First-principles data

neptunium(III) bromide (space group P63/m), (0001) in-plane biaxial strain of +2.4%, no out-of-plane cell relaxation; HSE06 hybrid DFT; total magnetic moment per atom: 1.0 Bohr magnetons per atom
Ni3Mg2Si Laves phase, ε_[0001] = -3%, uniaxial; vdW-DF-C09; calculated E_g: 0.0 eV
Si4H11NO2Te (space group Pmn21); TPSS (remark: doubtful: it includes the strain energy of another functional's geometry); E_f: -0.1 eV atom⁻¹
CuZnAlSe3 (space group Cm); r2SCAN meta-GGA; harmonic average of the effective mass of holes over crystal directions: 0.337 m_0
C6Al2Cl10N2S4 (space group P-1), ε_[001] = +1%, uniaxial; r2SCAN+D3(BJ) (remark: doubtful); harmonic average of the effective mass of holes over crystal directions: 3.276 m_0
GaTlCs2Cl6 (space group P4/mmm); DFT (PBEsol); E_f: -1.4 eV atom⁻¹
GaIn3P2Sb2 (space group Cm); PET-MAD-S 1.6+D3(BJ) (machine-learned potential); average volume per atom: 28 A^3/atom
NiCoLa2C (space group P4/mmm); optB88-vdW; E_f: -0.3 eV atom⁻¹
GaCo3Fe2 (space group P-3m1), (0001) in-plane biaxial strain of +1%; DFT (PBEsol) (remark: doubtful); ΔE vs. the undeformed cell: 2.982 meV/atom
ZrNb3Se8 (space group R-3m), -2.4% biaxial strain in the (0001) plane; MS-PBEl; average DOS within approximately ±0.4 eV of the Fermi level: 0.483 states/eV per atom
ordered Ga0.8Al0.2As (space group I-4), (001) in-plane biaxial strain of +1.5%; DFT (PBEsol); electron band mass: 0.03 m_0
CrMnPt4Al2 (space group P4/mmm); r2SCAN meta-GGA (remark: not the ground state); E_f: -0.8 eV atom⁻¹
ordered Ta0.5Nb0.5C (space group Cm); PET-OMAD-S (machine-learned potential); B_0: 291 GPa
LiH3N3C3S3Cl (space group R3m); DFT (PBEsol); harmonic average of the effective mass of holes over crystal directions: 1.040 m_0
Al5Ni3Pt2 (space group C2/m); r2SCAN meta-GGA; lattice parameter along the a axis: 12.78 Å; lattice constant b: 4.124 Å; c: 5.137 Å; density: 9.029 g/cc; mean NN distance: 2.498 Å; conventional-cell β: 107.6 deg
Cs3KF4 (space group R3m); EV93 (remark: doubtful); harmonic average of the effective mass of holes over crystal directions: 2.162 m_0
SnBa6O8 (space group Fm-3m), (001) in-plane biaxial strain of +3%, no out-of-plane cell relaxation; r2SCAN meta-GGA; calculated E_g: 1.7 eV
BaCaSc4O8 (space group F-43m); r2SCAN meta-GGA; harmonic average of the effective mass of holes over crystal directions: 1.907 m_0
AlInPSb (space group P-4m2); WC; average volume per atom: 27 A^3/atom
β-Y2NCl3, +2.4% [010] uniaxial strain, lateral dimensions fixed; r2SCAN meta-GGA; electron band mass: 1.44 m_0
SnCdCu2Te4 (space group P1); PET-OMAD-S (machine-learned potential); average volume per atom: 30 A^3/atom
YbPt3B2 (space group P6/mmm); PET-OMat-S (machine-learned potential); C44: 51.89 GPa; Poisson's ratio (Hill): 0.326; longitudinal sound velocity v_l (polycrystalline): 4.565 km s⁻¹; polycrystalline shear wave velocity: 2.321 km s⁻¹; elastic Debye temperature θ_D: 321.0 K
V2Sc2AsP3O16 (space group Cm), collinear AFM, moments changing sign from one (001) plane to the next; HSE06 hybrid DFT; calculated E_g: 3.4 eV
In2LuYO6 (space group P-3m1); r2SCAN meta-GGA; electron band mass: 0.33 m_0